Calculated properties

AlMn$_{2}$Ta [Fm-3m], (110) slab, 6.3 Å film by PBEsol → mean distance to the nearest neighbour 2.540 Å, distance between the film's outermost nuclei 4.360 Å, shortest distance between two atoms 2.529 Å
chalcopyrite copper indium selenide [I-42d], (110) slab, 8.3 Å film by PBE → mean distance to the nearest neighbour 2.440 Å, distance between the film's outermost nuclei 6.727 Å, shortest distance between two atoms 2.338 Å
ordered RuGe$_{0.5}$Si$_{0.5}$ [P2$_{1}$], (001) slab, 4.8 Å film by PBE → mean distance to the nearest neighbour 2.448 Å, distance between the film's outermost nuclei 3.739 Å, shortest distance between two atoms 2.380 Å
scandium orthotantalate [Cmmm], (100) slab, 10.0 Å film by PBEsol → mean distance to the nearest neighbour 1.931 Å, distance between the film's outermost nuclei 9.335 Å, shortest distance between two atoms 1.832 Å
MgSc2Al [Fm-3m], (110) surface, 7.3 Å film by PBEsol → mean distance to the nearest neighbour 2.926 Å, distance between the film's outermost nuclei 5.447 Å, shortest distance between two atoms 2.901 Å
Ni$_{2}$HfSi$_{2}$ [I4/mmm], (100) slab, 5.6 Å film by PBE → mean distance to the nearest neighbour 2.347 Å, distance between the film's outermost nuclei 4.193 Å, shortest distance between two atoms 2.204 Å
anatase titania [I4$_{1}$/amd], (110) slab, 5.3 Å film by PBEsol → mean distance to the nearest neighbour 1.813 Å, distance between the film's outermost nuclei 4.363 Å, shortest distance between two atoms 1.786 Å
ordered Zr$_{0.5}$Ti$_{0.5}$Si [Pmc2$_{1}$], (010) slab, 10.3 Å film by PBEsol → mean distance to the nearest neighbour 2.505 Å, distance between the film's outermost nuclei 9.242 Å, shortest distance between two atoms 2.371 Å
Ni$_{2}$RuSi$_{6}$ [I4/mmm], (100) slab, 3.9 Å film by PBE → mean distance to the nearest neighbour 2.334 Å, distance between the film's outermost nuclei 2.589 Å, shortest distance between two atoms 2.311 Å
cubic potassium silicofluoride [Fm-3m], (110) slab, 5.8 Å film by PBE → mean distance to the nearest neighbour 1.951 Å, distance between the film's outermost nuclei 5.038 Å, shortest distance between two atoms 1.706 Å
HfMoP [P-62m], (10-10) surface, 18.0 Å film by PBE → mean distance to the nearest neighbour 2.564 Å, distance between the film's outermost nuclei 16.46 Å, shortest distance between two atoms 2.420 Å
orthorhombic tin(II) selenide [Pnma], sheet, 3 layers by rev-vdW-DF2 → mean distance to the nearest neighbour 2.757 Å, height between the outermost atoms 14.58 Å, mean spacing of the layers 5.825 Å
Pd [Fm-3m], (110) surface, 8.2 Å film by PBEsol → mean distance to the nearest neighbour 2.675 Å, distance between the film's outermost nuclei 6.692 Å, shortest distance between two atoms 2.672 Å
CuAgGeSe$_{3}$ [Cm], (010) slab, 8.2 Å film by PBE → mean distance to the nearest neighbour 2.407 Å, distance between the film's outermost nuclei 7.102 Å, shortest distance between two atoms 2.332 Å
ordered Sr$_{2}$Mg$_{0.5}$Zn$_{0.5}$N$_{2}$ [Cmmm], (100) slab, 10.8 Å film by r²SCAN → mean distance to the nearest neighbour 2.165 Å, distance between the film's outermost nuclei 8.608 Å, shortest distance between two atoms 1.842 Å
γ-indium(II) selenide [R3m], sheet, 2 layers by PBE+D3(BJ) → mean distance to the nearest neighbour 2.660 Å, height between the outermost atoms 13.70 Å, mean spacing of the layers 8.319 Å
AlGaInP$_{3}$ [Imm2], (010) slab, 6.0 Å film by PBE → mean distance to the nearest neighbour 2.410 Å, distance between the film's outermost nuclei 4.546 Å, shortest distance between two atoms 2.355 Å
SrCo2As2 [I4/mmm], (101) surface, 7.4 Å film by PBEsol → mean distance to the nearest neighbour 2.428 Å, distance between the film's outermost nuclei 6.274 Å, shortest distance between two atoms 2.217 Å
Ni3Fe [I4/mmm], (100) surface, 7.1 Å film by PBE → mean distance to the nearest neighbour 2.447 Å, distance between the film's outermost nuclei 5.224 Å, shortest distance between two atoms 2.439 Å
Ag$_{3}$Pd [I4/mmm], (100) slab, 4.1 Å film by PBE → mean distance to the nearest neighbour 2.782 Å, distance between the film's outermost nuclei 2.387 Å, shortest distance between two atoms 2.778 Å
cubic zinc telluride, (110) slab, 19.7 Å film by PBE → mean distance to the nearest neighbour 2.645 Å, distance between the film's outermost nuclei 17.84 Å, shortest distance between two atoms 2.608 Å
WMoTe4 [Pmn21], sheet, 2 layers by PBE+D3(BJ) → mean distance to the nearest neighbour 2.740 Å, height between the outermost atoms 10.99 Å, mean spacing of the layers 6.833 Å
ordered Ga$_{0.8}$Al$_{0.2}$Sb [R3m], (11-20) slab, 4.3 Å film by PBEsol → mean distance to the nearest neighbour 2.608 Å, distance between the film's outermost nuclei 2.800 Å, shortest distance between two atoms 2.602 Å
ordered PbS$_{0.2}$Se$_{0.8}$ [Immm], (100) slab, 6.5 Å film by PBE → mean distance to the nearest neighbour 2.986 Å, distance between the film's outermost nuclei 4.285 Å, shortest distance between two atoms 2.895 Å